Calculated properties

Compound  Case  Functional  Remark  Segregation energy from a substitutional site in bulk Mo (negative if bound) (most stable site) [eV]
S at the Σ5 (310)[001] symmetric tilt grain boundary in bcc Mo  one solute atom per 0.78 nm²  RPBE  the same calculation in r2SCAN missed its lab check  -2.01